Simulation summary

Calculations on a Ta interstitial defect in sapphire (Al2O3) (net spin 1 μB at charge 0 and 2 μB at charge -1, in a metastable form at charge 0) with HISS (remark: one charge is never the lowest (negative U); the spin is unsure; one vibration describes it poorly; from an extrapolated curve; such barriers missed their lab check, and real ones can be far lower) yield a classical thermal barrier for electron capture from the 1D configuration-coordinate model, starting charge state 0 of 0.33 eV and a Marcus activation energy for electron capture by the defect in charge state 0 of 0.10 eV.

With HISS, we obtain for Ti-site Tc in rutile O2Ti (net spin 0 μB at charge +3 and 1 μB at charge +2) (remark: depends on the cell's size; such barriers missed their lab check, and real ones can be far lower) a classical thermal barrier for electron capture from the 1D configuration-coordinate model, starting charge state +3 of 1.06 eV and a Marcus activation energy for electron capture by the defect in charge state +3 of 1.03 eV.

With DD-r²SCAN, we obtain for Hf-site La in o-HfO2 [#29] (net spin 3 μB at charge +2 and 2 μB at charge +1) (remark: the same atoms are lower as another defect; the spin is unsure; from an extrapolated curve; such barriers missed their lab check, and real ones can be far lower) a classical h⁺ capture barrier (CCD curve crossing, q_initial = +1) of 0.04 eV and a nonradiative hole capture barrier in the Marcus approximation, charge state +1 before capture of 0.06 eV.

Calculations on a H interstitial defect neighboring N-site F in hexagonal GaN (net spin 0 μB at charge +3 and 1 μB at charge +2) with DD-r²SCAN (remark: one charge is never the lowest (negative U); the pair isn't bound at some charges; one vibration describes it poorly; from an extrapolated curve; such barriers missed their lab check, and real ones can be far lower) yield a classical thermal barrier for electron capture from the 1D configuration-coordinate model, starting charge state +3 of 0.01 eV, a Marcus activation energy for electron capture by the defect in charge state +3 of 0.02 eV and a nonradiative hole capture barrier in the Marcus approximation, charge state +2 before capture of 0.54 eV.

Calculations on Zn at a substitutional site neighboring Sn at a substitutional site in c-Si (net spin 0 μB at charge 0 and 1 μB at charge -1) with DD-r²SCAN (remark: from an extrapolated curve; such barriers missed their lab check, and real ones can be far lower) yield a classical thermal barrier for electron capture from the 1D configuration-coordinate model, starting charge state 0 of 1.07 eV.

Calculations on a H interstitial defect neighboring Si-site As in 4H-CSi (on the quasi-cubic site of Si, net spin 0 μB at charge +2 and 1 μB at charge +1, in a metastable form at charge +2) with DD-r²SCAN (remark: one charge is never the lowest (negative U); the pair isn't bound at some charges; one vibration describes it poorly; such barriers missed their lab check, and real ones can be far lower) yield a classical h⁺ capture barrier (CCD curve crossing, q_initial = +1) of 0.25 eV.

Calculations on a missing O atom neighboring Si-site B in alpha-quartz O2Si [#154] (net spin 1 μB at charge 0 and 0 μB at charge -1) with r²SCAN (remark: the pair isn't bound at some charges; one vibration describes it poorly; the carrier moves to other atoms on the way, and a lower barrier may exist; such barriers missed their lab check, and real ones can be far lower) yield a classical h⁺ capture barrier (CCD curve crossing, q_initial = -1) of 0.77 eV and a nonradiative hole capture barrier in the Marcus approximation, charge state -1 before capture of 0.53 eV.

With HISS, we obtain for Ga-site Mo in β-Ga2O3 (on the Ga site with 6 O neighbours at a mean 2.00 Å, net spin 1 μB at charge +2 and 2 μB at charge +1) (remark: the carrier changes its orbital on the way; from an extrapolated curve; such barriers missed their lab check, and real ones can be far lower) a classical thermal barrier for electron capture from the 1D configuration-coordinate model, starting charge state +2 of 0.80 eV.

Calculations on interstitial O neighboring Zn-site Al in GaInO4Zn [#10] (with its cations ordered, net spin 1 μB at charge 0 and 0 μB at charge -1) with r²SCAN (remark: one charge is never the lowest (negative U); such barriers missed their lab check, and real ones can be far lower) yield a classical thermal barrier for electron capture from the 1D configuration-coordinate model, starting charge state 0 of 0.06 eV, a Marcus activation energy for electron capture by the defect in charge state 0 of 0.03 eV and a nonradiative hole capture barrier in the Marcus approximation, charge state -1 before capture of 0.01 eV.

With DD-r²SCAN, we obtain for O-site N in cubic O3Y2 (net spin 0 μB at charge +1 and 1 μB at charge 0) (remark: one charge is never the lowest (negative U); the spin is unsure; a lower electronic state was found; the carrier changes its orbital on the way; one vibration describes it poorly; the host also self-traps holes; such barriers missed their lab check, and real ones can be far lower) a classical h⁺ capture barrier (CCD curve crossing, q_initial = 0) of 0.04 eV.

With HISS, we obtain for Al-site Re in w-AlN (net spin 1 μB at charge +3 and 2 μB at charge +2) (remark: such barriers missed their lab check, and real ones can be far lower) a classical h⁺ capture barrier (CCD curve crossing, q_initial = +2) of 0.00 eV and a nonradiative hole capture barrier in the Marcus approximation, charge state +2 before capture of 0.00 eV.

Calculations on In-site Re in bixbyite In2O3 (on the In site with 6 O neighbours at a mean 2.19 Å, net spin 1 μB at charge +3 and 2 μB at charge +2) with HISS (remark: such barriers missed their lab check, and real ones can be far lower) yield a classical thermal barrier for electron capture from the 1D configuration-coordinate model, starting charge state +3 of 0.06 eV and a Marcus activation energy for electron capture by the defect in charge state +3 of 0.07 eV.

With HSE06, we obtain for a H interstitial defect neighboring Si-site Ge in beta-N4Si3 (net spin 0 μB at charge +1 and 1 μB at charge 0) (remark: it has rearranged away from the named sites; one charge is never the lowest (negative U); one vibration describes it poorly; such barriers missed their lab check, and real ones can be far lower) a classical h⁺ capture barrier (CCD curve crossing, q_initial = 0) of 0.18 eV.

With r²SCAN, we obtain for Hf-site Ta in ordered Hf0.5Zr0.5O2 [#7] (net spin 0 μB at charge +1 and 1 μB at charge 0) (remark: from an extrapolated curve; such barriers missed their lab check, and real ones can be far lower) a classical thermal barrier for electron capture from the 1D configuration-coordinate model, starting charge state +1 of 0.01 eV and a Marcus activation energy for electron capture by the defect in charge state +1 of 0.02 eV.

Calculations on Os on Sn's site in rutile SnO2 [P42/mnm] (net spin 3 μB at charge +1 and 2 μB at charge 0) with HISS (remark: such barriers missed their lab check, and real ones can be far lower) yield a classical thermal barrier for electron capture from the 1D configuration-coordinate model, starting charge state +1 of 0.14 eV, a Marcus activation energy for electron capture by the defect in charge state +1 of 0.13 eV, a classical h⁺ capture barrier (CCD curve crossing, q_initial = 0) of 1.18 eV and a nonradiative hole capture barrier in the Marcus approximation, charge state 0 before capture of 1.12 eV.